Calculated properties

Task: estimate the r2SCAN+rVV10 result for Li5Al6F4 (space group No. 164).
Answer: V/N 12 A^3/atom

Task: estimate the hybrid DFT (HSE06) result for LiAlF4 (space group No. 123).
Answer: computed lowest direct bandgap 8.50 eV